First-principles data

Formula; Space group; System; Theory; Remark; D(E) averaged from about 0.2 eV below to about 0.2 eV above E_F [states/eV per atom]
Zr5Ru4In; P4/mmm; +1.2% uniaxial strain along [100]; PBEsol; doubtful; 0.348